Computed values

r2SCAN+rVV10 gives the W(110) (Im-3m)/YPt$_2$(110) (Fd-3m) interface a work of separation of 4.25 J/m², a shortest distance across of 2.49 Å and a contact potential of 0.619 eV.
r2SCAN+rVV10 predicts that the ZrRu(100) (Pm-3m)/Bi$_2$TeO$_6$(010) (Cmce) interface (remark: this method failed a lab check: work of separation) has a work of separation of 4.68 J/m².
r2SCAN predicts that the Mn-Fe-Al compound Mn$_2$Fe$_3$Al$_4$ (space group P-3m1) has a volume of 13.1 Å³ per atom.
r2SCAN+D4 gives tetradymite-type Bi$_2$TeSe$_2$ a net moment of 0.00 μB per atom.
r2SCAN+rVV10 predicts that the CuAl(001) (C2/m)/Li$_2$O(111) (Fm-3m) interface has a shortest distance across of 2.10 Å and an interface dipole of 2.65 eV.
r2SCAN+rVV10 predicts that the TaTe$_4$I bilayer has a normal stiffness of 40.2 GPa/nm, a shear stiffness of 10.4 GPa/nm and a gap between the layers' outermost nuclei of 2.35 Å.
r2SCAN gives the magnesium zinc oxide Mg$_2$ZnO$_3$ (space group Immm) a volume of 9.4 Å³ per atom.
r2SCAN+rVV10 with HSE06 band edges gives Fm-3m Rb2Te(111) on P63/mmc WSe2(0001), fit 2 a valence offset (film less substrate) of 0.780 eV and a conduction offset (film less substrate) of 1.89 eV.